According to ωB97X-D3(BJ), the transition state of the gas-phase ligand exchange BBr3 + GeH4 → BHBr2 + GeH3Br (singlet path) has a distance between the B and Br atoms of the bond being broken of 2.07 Å, a Mayer bond index of the breaking B···Br bond of 0.94, a distance between the Ge and H atoms of the bond being broken of 1.94 Å, a Mayer bond index of the breaking Ge···H bond of 0.25, a length of the developing boron–hydrogen bond of 1.24 Å and a BO_Mayer(B–H) of the forming bond of 0.69.